Calculated properties

| crystal | symmetry | system | theory | remark | result |
|---|---|---|---|---|---|
| oxygen interstitial (O_i) in amorphous InGaZnO₄ | - | at a site where it rests at charge 0 as a peroxide ion, with O bonded to Zn at 2.05 Å, Ga at 2.07 Å, and O bonded to Ga at 1.95 Å, Zn at 2.10 Å, In at 2.28 Å, Fermi level at the conduction band minimum, against ½O2 | DD-PBE0 | a learned potential made the glass; not checked against measurements, and a related check on crystals missed; one site in one model | formation energy in charge state 0 1.11 eV; formation energy in charge state -2 -1.98 eV |
| gas-phase negative ion formation via e⁻ + CoOCl → CoO + Cl⁻ | - | - | CCSD(T)//ωB97X-D3(BJ) | not checked against measurements; some of this molecule's thresholds have a large triples correction | thermodynamic threshold energy at 0 K 0.51 eV |
| the gas-phase dissociative electron attachment e⁻ + Mo(iPrCp)2H → Mo(iPrCp)2⁻ + H | - | - | r²SCAN-D4//ωB97X-D3(BJ) | not checked against measurements | thermodynamic threshold energy at 0 K 2.07 eV |
| a 5-atom Al cluster on Ru(0001), with a full layer of H in fcc hollows | - | lowest flat-lying form | r²SCAN+rVV10 | - | d_min(Al-Al) in the cluster 2.63 Å; distance to the nearest surface H atom 2.02 Å; Σm_Hirshfeld over the cluster atoms (spin only) 0.0 μB; E_adh (vs. isolated cluster at its as-adsorbed geometry, positive if bound) 8.64 eV |
| clean Cu(111) | - | reaction Ta(NMe2)5 → Ta(NMe2)4* + NMe2* (Ta(NMe2)5 = pentakis(dimethylamido)tantalum), 0.88 nm² cell | RPBE//r²SCAN+rVV10 | r2SCAN+rVV10 missed its lab check on barriers; crowded by its periodic images | ΔE‡ (from the adsorbed state) 2.60 eV; ETS relative to the separated reactants 3.33 eV |
| clean W(110) | - | surface W atom (bonded to H and 10 W; level with the adsorbate-free surface's top heavy atom; one of 2 alike) beside the adsorbed product of the step aniline → NHPh* + H* (aniline dissociates at a bond to H), coverage 0.88 per nm² | r²SCAN on r²SCAN+rVV10 geometries | the product may have lower forms | atoms-in-molecules (AIM) charge on W in the ground state 0.11 e; Q_Bader of W (final state, incl. core-hole charge) -0.48 e; range (max − min) of W 4f7/2 shifts over like atoms in the initial-state approximation 0.10 eV |
| non-crystalline SiOₓ of composition x = 1.5 (Si₄₄O₆₆ cell) | - | reaction Si-Si + HF → Si-F + H-Si of one molecule with one Si-Si bond, at one 2.33 Å bond picked for a low transition state, with the attacked Si bonded to 2 O and 2 Si, and the leaving Si to 2 O and 2 Si at angles of 101°, 111° and 122° to the bond | PBE0-D3(BJ) on r²SCAN+rVV10 geometries | barely checked against measurements; the glass is a bond-switching model; probably about 0.2 eV too low, to judge by coupled cluster on molecules; the highest of 2 saddles | transition state energy ETS (referenced to the free gas and pristine glass) 0.84 eV; activation energy Ea from the lowest-energy pre-reaction state at the bond 1.18 eV |
| the reaction N2* → 2 N* on Rh(111) precovered with 6.0 N per nm² | - | 1.01 nm² cell | harmonic transition-state theory on RPBE//rev-vdW-DF2 | the layer rearranges into a lower form than its reference; the layer has a lower arrangement that the search missed | log10(k_rev/s⁻¹) at 300 °C, per site at unit coverages -2.1 |
| isolated system of one neutral selenium atom and one neutral barium atom | - | lowest electronic state found, spin-unrestricted | scalar-relativistic r²SCAN | - | ⟨S²⟩ value at R = 1.3 Å 2.00; ⟨S²⟩ value at R = 1.4 Å 2.00; ⟨S²⟩ value at R = 1.5 Å 0.00; ⟨S²⟩ value at R = 1.6 Å 0.36; ⟨S²⟩ value at R = 1.8 Å 0.00; ⟨S²⟩ value at R = 2 Å 0.00 |
| zinc-blende InP | F-43m | Ir on In's site | HSE06 | - | distance between Ir and its nearest neighbor P in the 0 charge state 2.29 Å; off-centre displacement of the Ir atom at charge 0 0.18 Å; distance between Ir and its nearest neighbor P in the -1 charge state 2.29 Å; off-centre displacement of the Ir atom at charge -1 0.13 Å |
| the gas-phase reaction AlMe2(NHtBu) → AlMe2 + NHtBu | - | - | ωB97M-V//PBE0-D3(BJ) | not checked against measurements | BDE at 298 K 435.2 kJ mol⁻¹; reaction Gibbs free energy at 298 K and 1 bar 379 kJ mol⁻¹; reaction Gibbs free energy at 500 K and 1 bar 339 kJ mol⁻¹; reaction Gibbs free energy at 700 K and 1 bar 299 kJ mol⁻¹ |
| Ca/Mo co-substituted Pca2₁ ZrO₂ (Ca on 3.12% of cation sites, Mo on 3.12% of cation sites) | - | stress-free, one quasi-random Zr30CaMoO64 cell, uniform polarization reversal with the polar and spacer layers swapping roles | r2SCAN | not checked against measurements | energy barrier to polarisation reversal, ΔEb 26.8 meV per formula unit; relative energy of the reversed state (initial state = 0, dopants not redistributed) -0.4 meV per formula unit; spontaneous polarisation along c, taken as half the switched charge 48.0 μC/cm² |
| borophosphosilicate glass with three B and two P to 14 Si (modelled as Si28B6P4O75) | - | reaction P-O + NH3 → P-NH2 + H-O of one molecule with one P-O bond, at one 1.56 Å bond picked for a low transition state, with the attacked P bonded to 4 O, and the leaving O to 1 B and 1 P at an angle of 110° to the bond | rev-vdW-DF2 on r²SCAN+rVV10 geometries | not checked against measurements; the glass is a bond-switching model; other bonds change too; includes a lasting rearrangement of the glass | relative energy ΔE of the reactant complex (free gas + empty glass = 0) -0.29 eV |
| silicon nitride wet-etch step in which water, aided by H₃PO₄, cleaves the Si-N bond of the model cluster Si(NH₂)₂F-N(SiH₃)₂ in aqueous solution | - | 3 further explicit waters, etchant at 1 mol/L, associative path | PBE0-D3(BJ)/SMD//B3LYP-D4 | this method missed its lab check; ωB97M-V's Si-N barriers are far below those from measured etch rates | Δ‡G at 25 °C (greatest increase from the reactants or any preceding local minimum) 24.6 kJ mol⁻¹; log10 of the Eyring rate constant per bond (s⁻¹) at 25 °C and 1 M etchant 8.5 |
| Ga-Zn-O in the amorphous phase (Ga:Zn at. ratio 2:1) | - | O atom (bonded to 2 Ga and 2 Zn; 2.60 Å from the defect) at an O vacancy holding one H (charge +1; as H on metal; the missing O was bonded to 3 Ga; nearest metals Ga at 1.9 Å, Ga at 2.4 Å, Ga at 2.6 Å, Ga at 3.0 Å and Zn at 3.3 Å) | r2SCAN | not checked against measurements; a learned potential made the glass; includes a lasting rearrangement of the glass; without the cell's charged background, about 0.2 eV higher per unit of positive charge; with the core hole its sign may differ | initial-state O 1s binding energy relative to the average for oxygen in the defect-free film -0.74 eV; initial-state O 1s core-level binding energy shift relative to the same atom in the defect-free structure -0.33 eV |
| otherwise H-passivated 4H-SiC(0001) | - | reaction SiCl3CH3(g) → SiCl2CH3* + Cl* (dissociative adsorption) at two neighbouring top atoms (bare Si and bare Si), 0.98 nm² cell | ωB97M-V//r²SCAN+rVV10 | not checked against measurements; a structure isn't fully relaxed; its electronic state is in doubt | adsorption energy before reaction (negative if bound) -0.40 eV |
| chlorine-passivated germanium (110) surface | - | reaction GeH4(g) + Cl* → GeH3* + HCl(g) (exchange with a surface group; the two bonds swap partners) at a surface Ge atom, 1.36 nm² cell | RPBE//r²SCAN+rVV10 | not checked against measurements; includes the strain of a crowded layer | adsorption energy before reaction (negative if bound) 0.06 eV; overall reaction energy, from separated reactants to separated products 0.10 eV |
| orthorhombic MoPt₂ | Immm, #71 | - | r2SCAN | not checked against measurements; the lattice has imaginary phonons at 295 K in one or more functionals | Mo s-state weight in the summed PDOS at EF 3 %; Mo p-orbital share of the PDOS at EF 1 %; Mo d contribution to the projected density of states at the Fermi level 53 %; Pt s-state weight in the summed PDOS at EF 2 %; Pt p-orbital share of the PDOS at EF 3 %; Pt d contribution to the projected density of states at the Fermi level 38 % |
| appearance of F⁺ from gaseous SiF(OH) under electron impact (co-products: Si(OH) + 2 e⁻) | - | - | B2GP-PLYP-D3(BJ)//ωB97X-D3(BJ) | not checked against measurements | thermodynamic threshold energy at 0 K 23.84 eV |
| third intermediate in the aqueous cleavage of the Si-N bond of Si(NHSiH3)2(NH2)-NH2 (a cluster model of silicon nitride) by water (helped by H3PO4) | - | 3 further explicit waters, etchant at 1 mol/L, associative path; at this point: adduct | B3LYP-D4/C-PCM | - | d(Si–N) for the bond to the leaving group 1.990 Å |
| α-yttrium dicarbide | - | (100) top surface, current in that plane and perpendicular to [010], single crystal with fully diffuse surfaces | r²SCAN + a Boltzmann size-effect model | not checked against measurements; its bulk resistivity comes from a calculation that missed its lab check | square-wire resistivity at 295 K and 5 nm linewidth 22.4 μΩ-cm; square-wire resistivity at 295 K and 10 nm linewidth 16.0 μΩ-cm; square-wire resistivity at 295 K and 20 nm linewidth 12.9 μΩ-cm |
| gas-phase reaction Al(CH3CH(CH2)CH3)2(CH3) → AlH(CH3CH(CH2)CH3)(CH3) + CH3C(CH2)CH3 | - | - | RPBE//PBE0-D3(BJ) | the same calculation in ωB97M-V missed its lab check | 298 K enthalpy of reaction 64.5 kJ mol⁻¹ |
| GaAs (F-43m) with Te on 3.12% of the As sites (6.9×10²⁰ cm⁻³) | - | periodic array of neutral dopants, at the undoped r2SCAN lattice, no spin-orbit coupling | TASK on r²SCAN geometries | not checked against measurements | EF − EC (rigid-band approximation, undoped host at the same electron concentration) 0.656 eV; rigid-band density of states at the Fermi level of the undoped host at the same electron concentration 3.4e+21 per eV per cm³ |
| amorphous In-Zn oxide (In:Zn = 1:5) | - | O atom (bonded to 1 In and 3 Zn; 3.96 Å from the defect) at an O vacancy holding one H (charge +1; as H on metal; the missing O was bonded to 4 Zn; nearest metals Zn at 1.8 Å, Zn at 1.8 Å, Zn at 2.4 Å, Zn at 2.9 Å and Zn at 3.1 Å) | r2SCAN | not checked against measurements; a learned potential made the glass; without the cell's charged background, about 0.2 eV higher per unit of positive charge; with the core hole its sign may differ | initial-state O 1s binding energy relative to the average for oxygen in the defect-free film -0.43 eV; initial-state O 1s core-level binding energy shift relative to the same atom in the defect-free structure -0.18 eV |
| bare (001) surface of C54-TiSi₂ | - | surface Ti atom (bonded to 8 Si, and to F of the adsorbate; 0.1 Å above the adsorbate-free surface's top heavy atom) beside reacted WF6 (split into F4W (on Si and Ti), F (on Si and Ti) and F (on Ti)), coverage 0.64 per nm² | r²SCAN ΔSCF on r²SCAN+rVV10 geometries | its lab check passed, but had no case like this; the thin slab distorts; the surface is metastable, as it has a lower form; its calibration, in a metal, may not carry over; other products may be lower | BE(Ti 2p3/2) relative to the Fermi edge with single-line experimental calibration 454.16 eV |
| GaN (gallium(III) nitride) | - | substitutional antimony impurity at the nitrogen site, net spin 1 μB at charge +1 and 0 μB at charge 0 | HSE06 | such values missed their lab check | Franck–Condon shift dFC in charge state +1, from the geometry of charge state 0 0.47 eV; Huang–Rhys factor for lattice relaxation after the charge-state change 0 → +1, evaluated in charge state +1 11; ħΩ (charge +1, +1/0 configuration coordinate) 35 meV; Franck–Condon shift dFC in charge state 0, from the geometry of charge state +1 0.52 eV; Huang–Rhys factor for lattice relaxation after the charge-state change +1 → 0, evaluated in charge state 0 11; ħΩ (charge 0, +1/0 configuration coordinate) 39 meV |
| one Zr atom on free-standing monolayer 1H-WS2 with a vacancy of one W and three of its S neighbours (cut from the upper face) | - | - | r²SCAN+rVV10 | not checked against measurements; the atom falls into the opening, which then holds it; a hop in from further out wasn't calculated; leaving the opening costs more | energy barrier for penetration through the sheet from above, measured from the landing site 0.00 eV; penetration barrier from below, relative to the landing site 0.00 eV |
| O_ad on free-standing monolayer PdS₂ (pentagonal) | - | - | HSE06 | such sites, shapes and spins missed their lab check | total spin moment, charge state 0 0.0 μB; shortest O–S interatomic distance at charge 0 1.46 Å; vertical distance of O above the outermost atomic plane, charge 0 1.41 Å; net Bader charge of O in the 0 charge state -1.27 e |
| amorphous Si3N4 | - | reaction Si-N + H2S → Si-SH + H-N of one molecule with one Si-N bond, at one 1.81 Å bond picked as typical, with the attacked Si bonded to 4 N, and the leaving N to 3 Si at angles of 114° and 125° to the bond | rev-vdW-DF2 on r²SCAN+rVV10 geometries | barely checked against measurements; a learned potential made the glass; other bonds change too; probably about 0.2 eV too low, to judge by coupled cluster on molecules; the highest of 2 saddles; includes the molecule's move from another atom, where it may react more easily; a higher saddle may lie on the way | activation energy Ea from the lowest-energy pre-reaction state at the bond 1.16 eV |
| anatase TiO2 with 1 La for Ti and 1 F for O in 8 formula units | - | lowest arrangement found, stress-free, space group Cm, the ideal anatase cell's axes a ≤ b | PBEsol on r²SCAN+rVV10 geometries | not checked against measurements; functionals give different space groups | average titanium Born charge along a 5.91 e; average Born dynamical charge of Ti along b 6.39 e; average dynamical effective charge of titanium in the c direction 5.54 e; average lanthanum Born charge along a 3.62 e; average Born dynamical charge of La along b 4.57 e; average dynamical effective charge of lanthanum in the c direction 4.87 e |
| initially adsorbate-free monoclinic HfO₂(-111) after uptake of 0.8 HBr per nm² | - | 1.31 nm² cell | rev-vdW-DF2//r²SCAN+rVV10 | - | shift of the vacuum level from the unmodified surface, relative to the potential deep in the slab 0.14 eV |
| the reaction Ni(CH3N(CH3)CH2C(CH3)O)* → Ni* + CH3N(CH3)CH2C(CH3)O* on Ni(111) | - | - | RPBE//rev-vdW-DF2 | this method puts whole depositions too far uphill | reaction energy E_rxn, non-interacting separate adsorbates 1.12 eV |